Computed values

## monoclinic hafnium dioxide (P2₁/c, no. 14), Y–F defect pair (Y_Hf–F_O), charge -1, spin 1/2, on the O site with 3 Hf at a mean 2.08 Å, about C1 symmetry, nucleus: Hf with 7 O at 2.04 to 2.26 Å, 5.65 Å from the atom with the most spin
HSE06 results
remark: hardly checked against measurements for such a metal; the orbital term is left out, and may be large; the isotropic part lacks core polarization
principal ¹⁷⁷Hf hyperfine value (smallest in size): 16.9 MHz
principal ¹⁷⁷Hf hyperfine value (middle in size): 18.0 MHz
principal ¹⁷⁷Hf hyperfine value (largest in size): 18.4 MHz

## bilayer of GaSe-type GaInSe2 (Se-Ga-In-Se from the bottom) on GaSe-type GaInSe2 (Se-In-Ga-Se from the bottom) sliding from AbbA BaaB to AbbA CbbC stacking, stacking listed bottom to top, anions in uppercase
r2SCAN+rVV10 results
remark: not checked against measurements; rough, as the fitted sliding curve is poor
sliding barrier (out of AbbA CbbC stacking): 17.83 meV per unit cell
sliding barrier per area (out of AbbA CbbC stacking): 1.373 meV/Å²
sliding barrier (out of AbbA BaaB stacking): 16.08 meV per unit cell

## the reaction SiCl* → Cl* + Si* on Si-terminated NiSi2(111) precovered with 15.6 Si per nm², 1.15 nm² cell
rev-vdW-DF2 results
remark: this method missed its lab check on clean surfaces' barriers; the barrier may be too high, as the path starts above the reactants' lowest state
energy of the transition state less that on the clean surface, both relative to the gas: 0.84 eV

## 4H-SiC (P63mc), Sc on Si's site next to a vacancy of C, 4H polytype, charge -2, spin 1/2, on the hexagonal site of C and the quasi-cubic site of Si, about Cs symmetry, nucleus: Sc with 4 C at 2.18 to 2.95 Å, part of the defect and with the most spin
r2SCAN on HSE06 geometries results
remark: transition-metal guests' couplings missed their lab check
isotropic ⁴⁵Sc hyperfine coupling a: 47.2 MHz
axial ⁴⁵Sc hyperfine coupling b (A∥ = a + 2b): 27.6 MHz